Computed values

With r2SCAN, we obtain for the (11-20) SrIrZnSn surface (space group No. 160) (8.8 Å film) a mean nearest-neighbour distance of 2.690 Å, a slab thickness d between the centres of the outermost atoms of 6.892 Å and a minimum interatomic distance of 2.481 Å.